Computed values

Q: What does r2SCAN meta-GGA give for the rhodium titanium selenide RhTi3Se6 (R-3, No. 148)?
A: The ħω_p (intraband, unscreened) is 2.46 eV, the smallest eigenvalue of the unscreened plasma frequency tensor is 2.36 eV, the first (lowest) plasmon energy is 20.40 eV, the solar energy absorption of an opaque layer is 54 %, the visible light transmission (VLT) through a 10 nm film is 39 % and the hyperbolic window width is 0.00 eV.

Task: estimate the r2SCAN meta-GGA result for Rh9Ir2Pd (P4/mmm).
Answer: volume per atom 13.9 A^3/atom

Task: estimate the r2SCAN meta-GGA result for Ca2Mg3Si4 (C2/m).
Answer: avg. Bader vol. (Ca) 15.2 Å³, avg. Bader vol. (Mg) 7.0 Å³ and avg. Bader vol. (Si) 35.3 Å³

Q: What does r2SCAN+rVV10 give for Y4Sb2TeSe (P2/m, No. 10)?
A: The N(EF) with SOC is 0.38 per eV per atom.

Task: estimate the HSE06 hybrid DFT result for the potassium holmium plutonium oxide K2HoPuO6 (Fm-3m, No. 225) (remark: 4f levels left out).
Answer: calculated electronic band gap 3.15 eV

Q: What does r2SCAN+rVV10 give for the silver copper sulfide Ag3CuS2 (R-3m, No. 166)?
A: The zz component of the Ag electric-field-gradient tensor in its principal axis system is -22.0 ×10²¹ V/m², the quadrupole asymmetry parameter for silver is 0.06, the zz component of the Cu electric-field-gradient tensor in its principal axis system is -11.3 ×10²¹ V/m², the quadrupole asymmetry parameter for copper is 0.00, the Cu NQCC (absolute value) is 59.9 MHz and the maximum copper nuclear quadrupole resonance (NQR) frequency is 30.0 MHz.

Q: What does r2SCAN+rVV10 give for Na2InSnCl5 (Cmc21)?
A: The avg. Bader vol. (Na) is 9.7 Å³, the avg. Bader vol. (In) is 31.2 Å³, the avg. Bader vol. (Sn) is 24.5 Å³ and the avg. Bader vol. (Cl) is 33.6 Å³.

Task: estimate the r2SCAN meta-GGA result for the zinc palladium rhodium oxide ZnPdRh2O6 (Cmmm, No. 65).
Answer: volume dependence of the magnetic moment, ∂ln m/∂ln V 0.26 and bulk modulus (K) 203 GPa

Q: What does r2SCAN meta-GGA give for ScRe2O6 (P21/c)?
A: The absorptive part of the interband relative permittivity at 3 eV is 2.6 and the absorptive part of the interband relative permittivity at 5 eV is 5.5.

Task: estimate the r2SCAN meta-GGA result for Ba8Pd2In (C2/m).
Answer: avg. Bader vol. (Ba) 39.7 Å³, avg. Bader vol. (Pd) 46.5 Å³ and avg. Bader vol. (In) 68.4 Å³

Task: estimate the r2SCAN meta-GGA result for intermetallic Ca8Cu2Zn (Cm, No. 8).
Answer: average net Bader charge per Ca atom 1.04 e, average net Bader charge per Cu atom -2.86 e and average net Bader charge per Zn atom -2.57 e

Q: What does r2SCAN meta-GGA give for the calcium cobalt zinc germanide CaCo2ZnGe2 (P-3m1, No. 164)?
A: The Js is 0.16 T and the degree of spin polarisation at the Fermi energy is 22 %.